Computed values

According to DFT (PBEsol), the (010) surface of In2Al2N3As (Cm) (7.0 Å film) has a specific surface energy of 0.89 J m⁻².